4H-Ag (P6_3/mmc, No. 194) (-1.5% isotropic strain within the (0001) plane) was studied in PBEsol, where its density of states within about 0.2 eV of the Fermi level equals 0.269 states/eV per atom, its mean Fermi velocity equals 13.79 10⁵ m/s, its Drude plasma energy (mean over directions) equals 9.128 eV, its Drude plasma energy (in the basal plane) equals 9.163 eV, its Drude plasma energy (along c) equals 9.058 eV and its resistivity times mean free path, ρλ (mean over directions) equals 8.266 10⁻¹⁶ Ω m². In experiments on unstrained Ag (Fm-3m), the plasma energy is 9.12 eV (Drude model), the plasma energy is 9.2 eV (Drude fit with constant interband permittivity) and the plasma energy is 9 eV (approximate, Drude plasma energy). Within LDA, AlB2-type ScB2 (P6/mmm, No. 191) (+0.75% shear, axes [11-20] and [1-100]) is found to have a density of states within about 0.2 eV of the Fermi level of 0.305 states/eV per atom, a mean Fermi velocity of 6.044 10⁵ m/s, an energy relative to the unstrained cell of 0.402 meV/atom and a shear stress of 1.821 GPa. Be (P6_3/mmc, No. 194) (+2.4% axial strain in the [0001] direction) was studied in LDA, where its density of states within about 0.2 eV of the Fermi level equals 0.057 states/eV per atom, its Drude plasma energy (mean over directions) equals 5.221 eV, its Drude plasma energy (in the basal plane) equals 5.590 eV, its Drude plasma energy (along c) equals 4.393 eV, its resistivity times mean free path, ρλ (mean over directions) equals 22.34 10⁻¹⁶ Ω m² and its resistivity times mean free path, ρλ (in the basal plane) equals 19.98 10⁻¹⁶ Ω m². delta-CuTi was studied in r²SCAN, where its density of states within about 0.2 eV of the Fermi level equals 1.256 states/eV per atom and its mean Fermi velocity equals 3.768 10⁵ m/s.